| compound | space group | system | method | calculated energy gap [eV] |
|---|---|---|---|---|
| trigonal Pt₂S₃Te | P3m1, trigonal | +1.5% equibiaxial strain in (0001) | HSE06+D3(BJ) | 0.00 |
| orthorhombic GaAl₂As₂Sb | Imm2, orthorhombic | +2.4% equibiaxial strain in (010) | HSE | 1.59 |